Calculated properties

[PBEsol] A-site-ordered perovskite NaCu₃V₄O₁₂, nickel replacing copper, 1 in 6 (remark: doubtful): ΔE_sub = 0.1 eV